DFT results

Within r²SCAN + SOC, holes in O<sub>3</sub>Tl<sub>4</sub> (space group P2<sub>1</sub>/m, No. 11) (remark: The undoped crystal's own electrons and holes change the coefficient by 10 μV/K or more up to 10¹⁹ per cm³ at 900 K, and the second set's often at heavier doping and lower temperature too. Those values hang on the gap, and on giving electrons and holes the same relaxation time. r2SCAN usually makes a gap too narrow. HSE06 gives these bands a gap of 1.19 eV) is found to have a Seebeck coefficient α for a doping density of 1e+18/cm³ at 300 K of 510 μV/K, a Seebeck coefficient α for a doping density of 1e+19/cm³ at 300 K of 314 μV/K, a Seebeck coefficient α for a doping density of 1e+20/cm³ at 300 K of 141 μV/K and a Seebeck coefficient α for a doping density of 1e+21/cm³ at 300 K of 66 μV/K.